Computed values

[an independent-particle absorption spectrum (r²SCAN+rVV10, shifted to HSE06's gap)] KCuZrS3 in Cmcm: birefringence at 589 nm = 0.591, optical constant n at 589 nm = 3.00, calculated energy of the absorption threshold above the fundamental gap = 0.07 eV
[an independent-particle absorption spectrum (r²SCAN+rVV10, shifted to HSE06's gap)] monoclinic AuPO₄ in #15: birefringence at 589 nm = 0.317, optical constant n at 589 nm = 2.03, calculated energy of the absorption threshold above the fundamental gap = 0.13 eV
[an independent-particle absorption spectrum (r²SCAN+rVV10, shifted to HSE06's gap)] tetragonal ordered Ba₀.₂Sr₀.₈O in #139: birefringence at 589 nm = 0.002, optical constant n at 589 nm = 1.89, calculated energy of the absorption threshold above the fundamental gap = 0.62 eV
[an independent-particle absorption spectrum (r²SCAN+rVV10, shifted to HSE06's gap)] monoclinic Nb₂O₂Cl₃F in #5: birefringence at 589 nm = 0.656, optical constant n at 589 nm = 2.35, calculated energy of the absorption threshold above the fundamental gap = 0.30 eV
[an independent-particle absorption spectrum (r²SCAN+rVV10, shifted to HSE06's gap)] KZnSb in P63/mmc: birefringence at 589 nm = 1.056, optical constant n at 589 nm = 3.32, calculated energy of the absorption threshold above the fundamental gap = 0.02 eV
[an independent-particle absorption spectrum (r²SCAN+rVV10, shifted to HSE06's gap)] monoclinic PdSeO₄ in #15: birefringence at 589 nm = 0.260, optical constant n at 589 nm = 2.06, calculated energy of the absorption threshold above the fundamental gap = 0.24 eV
[an independent-particle absorption spectrum (r²SCAN+rVV10, shifted to HSE06's gap)] monoclinic BaLiBS₃ in #14: birefringence at 589 nm = 0.251, optical constant n at 589 nm = 2.23, calculated energy of the absorption threshold above the fundamental gap = 0.78 eV
[an independent-particle absorption spectrum (r²SCAN+rVV10, shifted to HSE06's gap)] Hg3Zn2(PO4)2 in P21/c: birefringence at 589 nm = 0.715, optical constant n at 589 nm = 2.20, calculated energy of the absorption threshold above the fundamental gap = 0.30 eV
[an independent-particle absorption spectrum (r²SCAN, shifted to HSE06's gap)] tetragonal MoCsAsO₆ in #78: birefringence at 589 nm = 0.038, optical constant n at 589 nm = 2.35, calculated energy of the absorption threshold above the fundamental gap = 0.12 eV
[an independent-particle absorption spectrum (r²SCAN, shifted to HSE06's gap)] rhombohedral Mg₂P₂Se₆ in #148: birefringence at 589 nm = 0.441, optical constant n at 589 nm = 2.59, calculated energy of the absorption threshold above the fundamental gap = 0.48 eV
[an independent-particle absorption spectrum (r²SCAN+rVV10, shifted to HSE06's gap)] KAuSnS4 in P-1: birefringence at 589 nm = 0.908, optical constant n at 589 nm = 2.46, calculated energy of the absorption threshold above the fundamental gap = 0.45 eV
[an independent-particle absorption spectrum (r²SCAN, shifted to HSE06's gap)] CdSiSe2S in P42/mnm: birefringence at 589 nm = 0.089, optical constant n at 589 nm = 2.35, calculated energy of the absorption threshold above the fundamental gap = 0.34 eV
[an independent-particle absorption spectrum (r²SCAN+rVV10, shifted to HSE06's gap)] tetragonal Sn₂CsCl₅ in #140: birefringence at 589 nm = 0.091, optical constant n at 589 nm = 2.09, calculated energy of the absorption threshold above the fundamental gap = 0.10 eV
[an independent-particle absorption spectrum (r²SCAN+rVV10, shifted to HSE06's gap)] tetragonal SnClF in #129: birefringence at 589 nm = 0.225, optical constant n at 589 nm = 2.30, calculated energy of the absorption threshold above the fundamental gap = 1.00 eV
[an independent-particle absorption spectrum (r²SCAN+rVV10, shifted to HSE06's gap)] hexagonal SiC in #194: birefringence at 589 nm = 1.111, optical constant n at 589 nm = 3.15, calculated energy of the absorption threshold above the fundamental gap = 0.13 eV; vs expt.: SiC (hexagonal (synthetic moissanite), P63mc): size of the birefringence = 0.043 (single crystal, at 589 nm); SiC (wurtzite, P63mc): refractive index = 2.648 (at 589.5 nm)
[DFT-r2SCAN] monoclinic LuCsF₄ in #14, gap: own, wavelength: 589, thickness: 500: birefringence at 589 nm = 0.017, Abbe's number = 69.6